Simulation summary

Task: estimate the r2SCAN result for an O atom (bonded to 1 In and 2 Ga; 2.67 Å from the defect) at interstitial H (charge -1; as a hydroxyl; nearest metals In at 2.4 Å, In at 2.5 Å, In at 2.5 Å, In at 2.6 Å and Ga at 3.0 Å) in amorphous indium-gallium oxide (2:1 In:Ga) (remark: not checked against measurements; a learned potential made the glass; metals trap two of the electrons, and in HSE06 such forms are almost never as stable as charge +1; includes a lasting rearrangement of the glass; without the cell's charged background, about 0.2 eV higher per unit of positive charge; with the core hole its sign may differ).
Answer: initial-state O 1s core-level binding energy shift relative to the O average in the defect-free film 0.30 eV and initial-state O 1s core-level shift (CLS) from the same atom's binding energy in the pristine structure -0.25 eV